Calculated properties

crystal & symmetry & case & functional & largest lasting moment of a d shell in the paramagnet [μB] & largest instantaneous moment of a d shell [μB] \\
\hline
CrRuIrGa & R3m & +2% uniaxial strain along [1-100] & PBEsol+DMFT & 2.495 & 2.910 \\